Compound  Space group  Case  Theory  Remark  Result
α-quartz SiO2(0001) with 9.7 geminal silanols per nm²  -  etch step (*O)Si(OH)3 + H2O(g) + H2O(g) → *OH + H2O(g) + Si(OH)4(g) (H2O breaking the last Si-O back bond, with a second H2O as the proton's relay; once the site has reacted with 1 H2O), 1.44 nm² cell  rev-vdW-DF2//r2SCAN+rVV10  not checked against measurements; a better way to the gas may need less  combined desorption energy of the two volatile products 2.13 eV
the reaction Ni(Cp)* → Ni* + (Cp)* on Al/Ni-terminated NiAl(110) precovered with 12.8 Al per nm²  -  0.94 nm² cell  RPBE//rev-vdW-DF2  the barrier may be too high, as the path starts above the reactants' lowest state; the saddle is mainly another motion than the bond's breaking  ETS − EIS, with the adsorbed reactant as initial state 1.02 eV
amorphous form of Ga2O3  -  O atom (bonded to 4 Ga; to 3 Ga without the defect; 2.63 Å from the defect) at an O vacancy holding one H (charge -1; as H on metal; the missing O was bonded to 3 Ga; nearest metals Ga at 1.6 Å, Ga at 1.6 Å, Ga at 2.1 Å, Ga at 3.3 Å and Ga at 3.4 Å)  r2SCAN meta-GGA  not checked against measurements; a learned potential made the glass; metals trap two of the electrons, and in HSE06 such forms are almost never as stable as charge +1; without the cell's charged background, about 0.2 eV higher per unit of positive charge; with the core hole its sign may differ  O 1s binding energy shift without final-state effects, relative to the O average in the defect-free film -0.27 eV; ΔEB(O 1s, initial state) with respect to the same site in the defect-free cell -0.17 eV
scandium-doped ZrO2 in the polar Pca2_1 phase, Sc on 6.25% of cation sites with compensating V_O on 1.56% of O sites  -  film orientation (001), biaxial strain -3%, one Zr30Sc2O63 SQS, switching path: uniform, via Pbcm, oxygen through the cation planes  r2SCAN+rVV10  not checked against measurements  polarization switching barrier 98.8 meV per formula unit; energy of the switched state relative to the initial state, with the dopant sites unchanged 1.4 meV per formula unit; spontaneous polarisation along c, taken as half the switched charge 64.4 μC/cm²
unsupported 6-cation-layer (001) slab cleaved from ferroelectric o-HfO2 (Pca21)  -  polarization along c, per 26 Å² cell: 4 H2O on each side, 1 H⁺ removed from the positive side and added to the negative side  r2SCAN+rVV10  not checked against measurements  mean Bader charge of H2O bound to no cations (at the polarization's negative face) 0.00 e; average bond length of H2O coordinated to 1 cation on the negatively polarized surface 2.26 Å; mean q_Bader of H2O bound to 1 cation (P− surface) -0.03 e
the reaction CHCC* → CHC* + C* on Ru(10-11)  -  -  optB88-vdW//rev-vdW-DF2  the same calculation in rev-vdW-DF2 missed its lab check  ETS − EIS, with the adsorbed reactant as initial state 1.04 eV
4H-silicon carbide  -  Pd substituting for Si, Si_h site, net magnetic moment 3 μB when the charge is -1 and 2 μB when it is -2  DD-r2SCAN  -  (-/2-) defect level above the top of the valence band 2.73 eV; (-/2-) defect level below the bottom of the conduction band 0.77 eV
gas-phase reaction Ni(CO)3(py) → Ni(CO)2(py) + CO  -  py: pyridine  a collision-limit estimate on PBE0-D3(BJ)  not checked against measurements  log10 of the upper limit to the high-pressure-limit rate constant (s⁻¹) at 200 °C 5.3; log10 of the upper limit to the high-pressure-limit rate constant (s⁻¹) at 300 °C 7.3; log10 of the upper limit to the high-pressure-limit rate constant (s⁻¹) at 400 °C 8.8
a-In-Zn-O (cation ratio In:Zn = 5:1)  -  nearest metal to an H on metal at interstitial H (charge -1)  LAK on r2SCAN geometries  such values missed their lab check, which had only other elements; a learned potential made the glass; some sites include a lasting rearrangement of the glass; most sites probably have a lower form  average magnitude of C_Q = e²qQ/h for ¹¹⁵In over 7 sites where the species is In 160 MHz; ¹¹⁵In quadrupole coupling e²qQ/h (C_Q), smallest magnitude among 7 sites occupied by In 78 MHz; unsigned quadrupolar coupling C_Q of the ¹¹⁵In nucleus, greatest value among 7 sites where the species is In 216 MHz; SD (1σ) of abs(C_Q) for ¹¹⁵In over 7 In sites 49 MHz; size of the quadrupole coupling C_Q of ¹¹⁵In (mean over the 3 sites where it's bonded to 4 O and 1 H) 152 MHz; size of the quadrupole coupling C_Q of ¹¹⁵In (mean over the 4 sites where it's bonded to 5 O and 1 H) 166 MHz
polar orthorhombic (Pca21) HfO2 with Ba on 3.12% of the cation sites and compensating vacancies on 1.56% of the O sites  -  (001) film at -2% biaxial strain, one quasi-random Hf31BaO63 cell, lowest unconstrained path found for polarization reversal in 32 formula units  r2SCAN+rVV10  -  V/N_cation at the transition state 32.60 Å^3; theoretical band gap (at the transition state) 4.55 eV
CH4 adsorption on clean Ia-3 Y2O3(111)  -  molecularly adsorbed at 0.52 per nm²  r2SCAN+rVV10  -  surface deformation energy 0.01 eV; distortion energy of the adsorbate, E_dist,ads 0.01 eV; interaction energy between the distorted adsorbate and distorted surface -0.36 eV; nonlocal correlation contribution to the adsorption energy (dispersion) -0.13 eV; change in zero-point energy upon adsorption 0.04 eV; highest normal-mode wavenumber of the adsorbate in the harmonic approximation 3145 cm^-1
SiClCH3(ads) → CH3(ads) + SiCl(ads) on CoSi2(111) with Si termination  -  -  harmonic transition-state theory on rev-vdW-DF2  this method missed its lab check on barriers  base-10 logarithm of the forward reaction rate constant in s⁻¹ at 200 °C -1.4; base-10 logarithm of the forward reaction rate constant in s⁻¹ at 300 °C 1.0; base-10 logarithm of the forward reaction rate constant in s⁻¹ at 400 °C 2.8; log10 of the reverse rate coefficient in s⁻¹ per surface site at 300 °C, for unit coverages of the reacting species 2.5
bare anatase TiO2 (001) slab  -  etch step *Ti + *OH + HF(g) → *Ti-F + H2O(g) (HF turning OH into H2O; once the site has reacted with 1 HF), 1.28 nm² slab cell  ωB97M-V//r2SCAN+rVV10  not checked against measurements; a barrierless path may exist; a better way to the gas may need less; a higher saddle may lie on the way; no saddle was found  Ea from the initial state of the path 1.75 eV
V_O in amorphous In-Ga-Zn-O (In:Ga:Zn = 3:2:1 at. ratio)  -  -  HSE06 hybrid DFT  a learned potential made the glass; not checked against measurements  SD over sites of the lowest one-hop vacancy diffusion barrier, charge state +2 0.38 eV
Bi2Cu2O4Se2Y  I4/mmm  DFT-r2SCAN optimised crystal structure  LAK + Boltzmann transport with a constant relaxation time  the same calculation in r2SCAN missed its lab check on Hall coefficients for a constant mean free path; so anisotropic that a polycrystal's value can lie far from the mean; numerically unsure, as it hardly conducts in one direction  ordinary low-field Hall coefficient RH for B ∥ a at 295 K (negative for electrons) -5.63 ×10⁻¹⁰ m³/C; low-field ordinary Hall coefficient RH at 295 K for B ∥ c 9.58 ×10⁻¹⁰ m³/C; ordinary RH at 295 K (low-field limit, directional average, negative if electron-like) -0.562 ×10⁻¹⁰ m³/C
an O vacancy with added S near the interface of amorphous HfO2 on amorphous InGaZnO4  -  0.8 Å into the amorphous InGaZnO4 from interface 1  HISS  one site in one model; a nearby site is lower; a lower state of another sort isn't counted; includes a wider rearrangement of the stack; a lower structure may be missing; not checked against measurements  binding energy Eb referenced to an isolated S atom, positive for a bound state, with the defect charge unchanged at +2 2.49 eV; detachment energy of sulfur as a free atom when the Fermi level lies at the conduction band edge of amorphous InGaZnO4 3.14 eV